{"formula": "reaction Ni(CH2CHCH)(Cp)* → Ni(Cp)* + CH2CHCH* on Al-terminated Ni2Al3(10-11)", "xc": "RPBE//rev-vdW-DF2", "activation barrier from the adsorbed reactant [eV]": 0.15}